With PBEsol+D3(BJ), we obtain for NaSeAsS (Cc) a computed widest gap in the density of states around E$_F$ of 0.998 eV and a computed energy separation between the highest filled and lowest empty states of 0.998 eV.